{"compound": "a free-standing (011) film of 8 cation layers cut from polar orthorhombic (Pca21) Hf0.5Zr0.5O2", "system": "polar axis c, Hf and Zr in alternate planes, with 3 HCl taken up on each face per 37 Å² cell", "method": "LDA on r2SCAN+rVV10 geometries", "remark": "not checked against measurements; it may have no barrier to the lower form; some molecules are loosely bound and turn easily; sensitive to the arrangement of H; only metastable", "difference in vacuum energy level, positively poled face minus negatively poled face [eV]": -1.97}
{"compound": "substrate-free HfO2 film with a thickness of 8 cation layers, cut parallel to the (011) plane of the polar Pca21 crystal", "system": "c-axis polarization, 3 HCl added to each side of the slab, in-plane cell area 37 Å²", "method": "PBEsol on r2SCAN+rVV10 geometries", "remark": "not checked against measurements; it may have no barrier to the lower form; sensitive to the arrangement of H; only metastable", "difference in vacuum energy level, positively poled face minus negatively poled face [eV]": -0.48}
{"compound": "substrate-free ZrO2 film with a thickness of 5 cation layers, cut parallel to the (111) plane of the polar Pca21 crystal", "system": "polarized along c, with NH2⁻ and H⁺ bound to the positive and negative surfaces respectively, each at a coverage of 1 per 46 Å²", "method": "PBEsol on r2SCAN+rVV10 geometries", "remark": "not checked against measurements; sensitive to the arrangement of H", "difference in vacuum energy level, positively poled face minus negatively poled face [eV]": 0.03}